{"formula": "one Ti atom on suspended single-layer 1T-HfS2 with a closest-spaced pair of V_S, one per face", "xc": "RPBE on r2SCAN+rVV10 geometries", "remark": "not checked against measurements; the highest hop lies on one face, not in the crossing", "permeation barrier across the sheet, referenced to the landing site [eV]": 1.93}
{"formula": "single Ga atom on freestanding pristine monolayer MoSe2 in the 1H phase", "xc": "RPBE on r2SCAN+rVV10 geometries", "remark": "not checked against measurements", "permeation barrier across the sheet, referenced to the landing site [eV]": 3.53}
{"formula": "Sn on free-standing 1L h-BN with a V_B whose 3 under-coordinated rim atoms are replaced by O", "xc": "RPBE on r2SCAN+rVV10 geometries", "remark": "not checked against measurements; assumes that the spin changes freely", "permeation barrier across the sheet, referenced to the landing site [eV]": 4.53}
{"formula": "single Pd atom on free-standing graphene with a mono-H-terminated divacancy (4 rim atoms, one H each)", "xc": "RPBE on r2SCAN+rVV10 geometries", "remark": "not checked against measurements", "permeation barrier across the sheet, referenced to the landing site [eV]": 1.45}